monoclinic La4RhO7 (space group C2/m) by HSE06 → theoretical band gap 0.7 eV
Sc4C3 (space group I-43d), (100) surface by r2SCAN → surface energy 1.9 J/m²